Computed values

| Formula | Case | Method | Remark | Result |
|---|---|---|---|---|
| non-crystalline In–Ga–Zn oxide with [In]:[Ga]:[Zn] = 2:1:3 | O atom (bonded to 1 In, 1 Ga and 1 Zn; 3.82 Å from the defect) at an O vacancy (charge 0; the missing O was bonded to 1 In and 2 Zn; nearest metals In at 1.2 Å, Zn at 2.3 Å, Zn at 2.4 Å, In at 3.0 Å and Zn at 3.1 Å) | LAK on r2SCAN geometries | such values missed their lab check; a learned potential made the glass; includes a lasting rearrangement of the glass | oxygen-17 quadrupolar coupling C_Q 4.47 MHz |
| non-crystalline In–Ga–Zn oxide with [In]:[Ga]:[Zn] = 4:2:3 | O atom (bonded to 1 In, 1 Ga and 1 Zn at 1.89 to 2.10 Å), sample 5, generated by quenching, no defect introduced | r2SCAN with semicore states | such values missed their lab check; a learned potential made the glass | oxygen-17 quadrupolar coupling C_Q 4.98 MHz |
| amorphous InGaZnO4 (cooled at 3 K/ps) | O atom (bonded to 1 In, 2 Ga and 1 Zn; 2.76 Å from the defect) at an O vacancy holding two H (charge 0; as two H on metals; the missing O was bonded to 3 In and 1 Zn; nearest metals Zn at 1.9 Å, In at 2.2 Å, In at 2.2 Å, In at 2.3 Å and Ga at 3.1 Å) | DFT (r2SCAN) | such values missed their lab check; a learned potential made the glass | oxygen-17 quadrupolar coupling C_Q -2.16 MHz; EFG asymmetry parameter η 0.71 |
| amorphous form of Ga2O3 | O atom (bonded to 3 Ga at 1.86 to 1.89 Å), sample 3, generated by quenching, no defect introduced | r2SCAN with semicore states | such values missed their lab check; a learned potential made the glass | oxygen-17 quadrupolar coupling C_Q 5.42 MHz |
| amorphous ternary oxide containing indium and gallium in a mole ratio of 3 to 1 | O atom (bonded to 2 In and 1 Ga; 3.70 Å from the defect) at interstitial H (charge +1; as a hydroxyl; nearest metals In at 2.6 Å, In at 2.7 Å, In at 2.8 Å, Ga at 2.9 Å and In at 3.5 Å) | LAK on r2SCAN geometries | such values missed their lab check; a learned potential made the glass | oxygen-17 quadrupolar coupling C_Q 5.68 MHz |
| amorphous In-Ga-Zn oxide (In:Ga:Zn = 1:2:1) | O atom (neighbours Ga at 1.84 Å (which has 4 O), Ga at 1.90 Å (4 O), In at 2.13 Å (5 O); 3.38 Å from the defect) at an O vacancy holding one H (charge -1; as H on metal; the missing O was bonded to 3 In and 1 Ga; nearest metals Ga at 2.3 Å, In at 2.3 Å, In at 2.4 Å, In at 2.5 Å and Zn at 3.1 Å) | LAK on r2SCAN geometries | such values missed their lab check; a learned potential made the glass; it may ionize in a larger cell; metals trap two of the electrons, and in HSE06 such forms are almost never as stable as charge +1; includes a lasting rearrangement of the glass | oxygen-17 quadrupolar coupling C_Q 5.35 MHz; EFG asymmetry parameter η 0.37 |
| amorphous ternary oxide containing gallium and zinc in a mole ratio of 5 to 1 | O atom (bonded to 3 Ga; 2.73 Å from the defect) at an O vacancy (charge 0; the missing O was bonded to 3 Ga; nearest metals Ga at 1.6 Å, Ga at 1.6 Å, Ga at 2.3 Å, Ga at 3.3 Å and Ga at 3.7 Å) | HSE06 on r2SCAN geometries | such values missed their lab check; a learned potential made the glass | oxygen-17 quadrupolar coupling C_Q 6.01 MHz |
| non-crystalline In–Ga–Zn oxide with [In]:[Ga]:[Zn] = 2:1:2 | O atom (bonded to 3 In and 1 Zn; 3.04 Å from the defect) at interstitial H (charge -1; as a hydroxyl; nearest metals In at 2.6 Å, Zn at 2.7 Å, In at 2.7 Å, In at 2.7 Å and In at 2.8 Å) | LAK on r2SCAN geometries | such values missed their lab check; a learned potential made the glass; it may ionize in a larger cell; metals trap two of the electrons, and in HSE06 such forms are almost never as stable as charge +1; includes a lasting rearrangement of the glass | oxygen-17 quadrupolar coupling C_Q 0.63 MHz |
| amorphous ternary oxide containing indium and zinc in a mole ratio of 1 to 3 | O atom (bonded to 2 In and 2 Zn; to 2 In and 3 Zn without the defect; 2.84 Å from the defect) at interstitial H (charge -1; as a hydroxyl; nearest metals Zn at 2.3 Å, Zn at 2.4 Å, In at 2.7 Å, Zn at 2.7 Å and Zn at 2.8 Å) | LAK on r2SCAN geometries | such values missed their lab check; a learned potential made the glass; it may ionize in a larger cell; metals trap two of the electrons, and in HSE06 such forms are almost never as stable as charge +1 | oxygen-17 quadrupolar coupling C_Q -1.33 MHz |
| amorphous In-Ga-Zn oxide (In:Ga:Zn = 1:3:2) | O atom (bonded to 1 In, 1 Ga and 1 Zn at 1.83 to 2.16 Å), defect-free, quenched sample 2 | HSE06 on r2SCAN geometries | such values missed their lab check; a learned potential made the glass | oxygen-17 quadrupolar coupling C_Q 4.83 MHz |
| amorphous ternary oxide containing indium and zinc in a mole ratio of 1 to 5 | O atom (bonded to 1 In and 3 Zn; 3.76 Å from the defect) at interstitial H (charge +1; as a hydroxyl; nearest metals Zn at 2.5 Å, Zn at 2.5 Å, Zn at 2.5 Å, Zn at 2.6 Å and Zn at 2.7 Å) | HSE06 on r2SCAN geometries | such values missed their lab check; a learned potential made the glass | oxygen-17 quadrupolar coupling C_Q 2.26 MHz |
| non-crystalline In–Ga–Zn oxide with [In]:[Ga]:[Zn] = 3:1:2 | O atom (of a hydroxyl; neighbours Zn at 2.07 Å (which has 4 O), In at 2.12 Å (5 O); H at 0.981 Å; 0.98 Å from the defect) at interstitial H (charge +1; as a hydroxyl; nearest metals Zn at 2.4 Å, In at 2.7 Å, In at 2.7 Å, In at 2.7 Å and Ga at 3.4 Å) | HSE06 on r2SCAN geometries | such values missed their lab check; a learned potential made the glass | oxygen-17 quadrupolar coupling C_Q 6.37 MHz; EFG asymmetry parameter η 0.72 |